Calculated properties

gas-phase ligand-exchange reaction RhCl(CO)2 + Ga(CH3)3 → Rh(CH3)(CO)2 + Ga(CH3)2Cl by collision-limit rate theory on CCSD(T)//ωB97X-D3(BJ) (remark: not checked against measurements; no saddle was found, and the real rate may be far lower; the pair may be trapped as a complex) -> upper bound on log10 k_HPL at 100 °C (k in cm³/molecule/s) -9.6, upper bound on log10 k_HPL at 200 °C (k in cm³/molecule/s) -9.6, upper bound on log10 k_HPL at 300 °C (k in cm³/molecule/s) -9.5, upper bound on log10 k_HPL at 400 °C (k in cm³/molecule/s) -9.5
a-InGaZnO4 with 6.9 surface OH sites per nm², band of the antisymmetric Si-Cl stretch of Cl bonded to Si (3 modes per cell) at the reacting site before the step O-H* + O-Si(SiCl3)Cl2* → (O)2Si(SiCl3)Cl* + HCl (earlier: Si2Cl6 binds at O-H and loses Cl as HCl; SiCl3 = trichlorosilyl), cell area 1.2 nm² by DFT (PBEsol) (remark: not checked against measurements; one small patch, and a learned potential made the glass) -> IR band intensity per simulation cell (electric field along the surface normal) 120 km/mol
bixbyite diindium trioxide (Ia-3), sodium incorporated on the indium sublattice, at the In site with 6 O neighbors (average distance 2.19 Å), spin moment 1 μB in the +1 charge state and 0 μB in the 0 charge state by DD-r2SCAN (remark: the same atoms are lower as another defect; such values missed their lab check) -> PL band width W(0 K) for electron capture by the +1 state 0.51 eV
O vacancy with added H near the interface of amorphous Al2O3 on monolayer MoS2, depth in a-Al2O3 = 1.5 Å, relative to interface 1 by HISS (remark: one site in one model; includes a wider rearrangement of the stack; a lower structure may be missing; not checked against measurements) -> binding energy (positive if bound) relative to a free H atom, Fermi level at the CBM of monolayer MoS2 2.33 eV
bare monoclinic ZrO2(-111), P atom (in Cl2P; bonded to 2 Cl, and to O of the surface) of reacted PCl3 (split into Cl2P (on O and Zr) and Cl (on Zr)), coverage 0.75 per nm² by r2SCAN+rVV10 (remark: other products may be lower) -> minimum bond distance r_min(P–Cl) 2.18 angstrom, longest P-Cl bond distance 2.19 angstrom, P–O bond length to the surface 1.55 angstrom, vertical position with respect to the top non-H surface atom prior to adsorption 1.6 angstrom
ZrAl (Cmcm), interstitial N next to a vacancy of Al, in a hole beside the vacant site by r2SCAN meta-GGA (remark: not checked against measurements) -> formation energy relative to that of off-center N on Al's site -0.13 eV, relative formation energy of N (most stable site = 0) under extreme Zr-rich conditions, at which a native defect forms at no energy cost 0.93 eV, relative formation energy of N (most stable site = 0) under extreme Al-rich conditions, at which a native defect forms at no energy cost 2.26 eV, formation energy above that of the most favorable N site, for chemical potentials at the middle of their allowed range 1.59 eV
MeCpH on Ir(100), MeCpH: 1-methylcyclopentadiene by detailed balance with unit sticking on RPBE//rev-vdW-DF2 (remark: the same calculation in rev-vdW-DF2 missed its lab check on binding energies) -> common logarithm of the desorption rate coefficient k_des in s⁻¹ at 200 °C 4.8, common logarithm of the desorption rate coefficient k_des in s⁻¹ at 300 °C 7.3, common logarithm of the desorption rate coefficient k_des in s⁻¹ at 400 °C 9.0
antipolar orthorhombic (Pbca) HfO2 with Nd on 6.25% of the cation sites and compensating vacancies on 1.56% of the O sites, clamped to the polar phase's (111) plane at 0% biaxial strain, in its own lowest orientation, one quasi-random Hf30Nd2O63 cell by r2SCAN meta-GGA (remark: not checked against measurements) -> shortest pseudocubic lattice parameter 5.036 angstrom, intermediate pseudocubic lattice parameter 5.098 angstrom, length of the longest pseudocubic cell edge 5.259 angstrom
the reaction Al(CH3)2F* → Al(CH3)F* + CH3* on Rh(100) by harmonic transition-state theory on rev-vdW-DF2 (remark: this method missed its lab check on barriers; no saddle, as the path falls straight to the products; a reactant or product has no intact minimum) -> 300 °C reverse rate constant per site at unit coverages, log10(k/s⁻¹) 2.2
amorphous In-Ga-Zn oxide (In:Ga:Zn = 1:2:1), Ga atom (bonded to 4 O at 1.84 to 1.92 Å), defect-free, quenched sample 8 by r2SCAN with semicore states (remark: such values missed their lab check; a learned potential made the glass) -> C_Q (e²qQ/h) of ⁷¹Ga 18.6 MHz
CuAu-I ordered In0.5Ga0.5As, gold incorporated on the gallium sublattice, total spin moment of 0 μB in the 0 charge state and 1 μB in the -1 charge state by DD-r2SCAN (remark: the spin is unsure; from an extrapolated curve; such barriers missed their lab check, and real ones can be far lower) -> classical activation energy for hole capture at charge -1, from the CC diagram 0.33 eV
aluminum monophosphide (F-43m), (110) cleavage, cleaved between atomic layers 1.94 Å apart, each surface terminated by both Al and P by r2SCAN meta-GGA (remark: on a k-mesh that may miss the band edges) -> computed band gap at a rigid opening of 1.05 Å 1.69 eV, computed band gap at a rigid opening of 1.4 Å 1.59 eV, computed band gap at a rigid opening of 1.9 Å 1.54 eV, computed band gap at a rigid opening of 2.6 Å 1.39 eV, computed band gap at a rigid opening of 3.6 Å 1.33 eV
Ti5Si3 (P63/mcm), Sb migration by the vacancy mechanism, starting from Sb on Ti's site and a vacancy of Ti, whose lowest pair has Sb moved to Si's site by PBEsol on r2SCAN geometries (remark: the same calculation in r2SCAN missed its lab check; an upper bound) -> Q at fixed vacancy concentration 1.99 eV
polar Pca2₁ Hf0.5Zr0.5O2 with cation-site Sc and anion-site H fractions of 6.25% and 3.12% respectively, 0 GPa, Hf15Zr15Sc2O62H2 quasirandom supercell, single configuration by DFT (PBEsol) (remark: not checked against measurements) -> computed electronic band gap (counting any defect levels) 3.97 eV
amorphous Ga-Zn oxide (Ga:Zn = 1:5), O atom (bonded to 2 Ga and 1 Zn; to 2 Ga and 2 Zn without the defect; 2.79 Å from the defect) at an O vacancy holding two H (charge 0; as two H on metals; the missing O was bonded to 2 Ga and 1 Zn; nearest metals Ga at 1.8 Å, Zn at 2.0 Å, Ga at 2.8 Å, Zn at 3.2 Å and Zn at 3.3 Å) by LAK on r2SCAN geometries (remark: such values missed their lab check; a learned potential made the glass; includes a lasting rearrangement of the glass; the sign means little, as η is near 1) -> ¹⁷O NMR quadrupolar coupling parameter C_Q -4.92 MHz
monoclinic hafnium(IV) oxide (P21/c), tantalum–tin complex (Ta_Hf–Sn_Hf), M_tot = 0 μ_B at q = +1, M_tot = 1 μ_B at q = 0, metastable state at q = 0 by HISS (remark: one charge is never the lowest (negative U); the host also self-traps holes; such values missed their lab check) -> vertical transition energy for radiative hole capture, initial charge state 0 4.15 eV, E_abs for hole photoemission to the valence band from q = +1 (vertical) 6.13 eV
gaseous Mn(NH2)(CO)3, name: amidotricarbonylmanganese by ωB97M-V//ωB97X-D3(BJ) (remark: a ground state's spin is unsure) -> cation relaxation energy (E_relaxed − E_neutral geometry) -1.39 eV
amorphous In-Zn oxide (In:Zn = 2:1), O atom (neighbours In at 2.07 Å (which has 3 O), Zn at 2.20 Å (4 O), In at 2.21 Å (6 O), In at 2.21 Å (6 O); 3.89 Å from the defect) at an O vacancy holding one H (charge 0; as H on metal; the missing O was bonded to 3 In; nearest metals In at 2.1 Å, In at 2.2 Å, In at 2.8 Å, In at 2.9 Å and In at 3.5 Å) by LAK on r2SCAN geometries (remark: not checked against measurements; a learned potential made the glass; the structure isn't a minimum in HSE06; this form is never the stable one in HSE06) -> ¹⁷O isotropic hyperfine coupling constant -47.8 MHz, smallest-magnitude principal component of the oxygen-17 hyperfine interaction -33.0 MHz, intermediate-magnitude principal component of the oxygen-17 hyperfine interaction -33.5 MHz, principal ¹⁷O hyperfine coupling constant of largest magnitude -76.7 MHz
SiH3Cl adsorbate on delta-Ni2Si(100) indexed with b < a < c, Ni termination, precovered with CH2CHCH2 at 2.9 nm⁻², surface cell area 1.05 nm² by RPBE//rev-vdW-DF2 (remark: the same calculation in rev-vdW-DF2 missed its lab check on clean surfaces; the layer rearranges into a higher form than its reference, and a lower one may exist) -> adsorption energy (negative values indicate binding) -0.13 eV
Ta5N6 (P63/mcm), V_N–C complex, C coordinated by 5 Ta and 1 N, vacancy formation energy included, C from CH4 releasing H2, removed N referenced to elemental N by RPBE on rescaled r2SCAN geometries (remark: not checked against measurements; the real crystal is probably full of vacancies, unlike this ideal one) -> heat of solution without zero-point correction 2.00 eV, impurity solution energy after r2SCAN zero-point correction 1.48 eV
pristine ruthenium (0001) substrate, N atom (bonded to 2 C and Si; one of 2 alike) of intact adsorbed SiH2(NEt2)2, surface coverage 0.63 nm⁻² by PBEsol ΔSCF on r2SCAN+rVV10 geometries (remark: its lab check passed, but had no case like this; at best metastable, as a reacted form is lower) -> E_B(N 1s) (E_F = 0, calibrated to one experimental line) 398.38 eV
a-InGaZnO (In:Ga:Zn = 1:1:4), O atom (bonded to 1 Ga and 2 Zn; 2.66 Å from the defect) at an O vacancy holding two H (charge +2; as one H on metal and a hydroxyl; the missing O was bonded to 2 In and 2 Zn; nearest metals In at 1.9 Å, Zn at 2.1 Å, Zn at 2.2 Å, Ga at 3.1 Å and In at 3.2 Å) by r2SCAN meta-GGA (remark: not checked against measurements; a learned potential made the glass; without the cell's charged background, about 0.2 eV higher per unit of positive charge; with the core hole its sign may differ) -> initial-state chemical shift of the O 1s binding energy from its mean in the defect-free film -0.10 eV, change in the atom's initial-state O 1s binding energy on introducing the defect 0.13 eV
reaction AlH2(N(CH3)2)* → AlH(N(CH3)2)* + H* on Al/Cu-terminated θ-CuAl2(101) by RPBE//rev-vdW-DF2 (remark: this method puts whole depositions too far uphill) -> reaction energy for separately adsorbed reactants and products -0.06 eV
Ge(111):H (1 H per topmost Ge), ordered monolayer of the alkene C6H12 (Ge-H* + R-CH=CH2 → Ge-CH2CH2R*, R = butyl) by BEEF-vdW on rev-vdW-DF2 geometries (remark: not checked against measurements; a small difference, which magnifies errors) -> reaction energy ΔE_r per molecule inserted into the monolayer (from 3.61 to 4.81 molecules/nm², negative if downhill) -1.2 eV